{"formula": "Pd9Y2Sb", "sg": "P4/mmm", "case": "121Sb Mössbauer parameters", "xc": "r²SCAN", "antimony isomer shift referenced to InSb [mm/s]": 0.43, "nuclear quadrupole coupling constant of antimony [mm/s]": -0.30, "electric field gradient (EFG) Vzz at antimony nuclei [×10²¹ V/m²]": 0.69, "EFG asymmetry parameter η at the Sb site": 0.00}
{"formula": "BiRuV", "sg": "P4/nmm", "xc": "r2SCAN+rVV10", "avg. Bader vol. (V) [Å3]": 10.8, "avg. Bader vol. (Ru) [Å3]": 18.2, "avg. Bader vol. (Bi) [Å3]": 26.3}
{"formula": "CuP4N7", "sg": "Pmn21", "xc": "HSE06", "calculated energy band gap [eV]": 4.46}
{"formula": "Sc6Ge2SbTe3", "sg": "C2/m", "xc": "r²SCAN", "real part of the relative permittivity at 633 nm": 5.2, "imaginary part of the dielectric function at 633 nm": 14}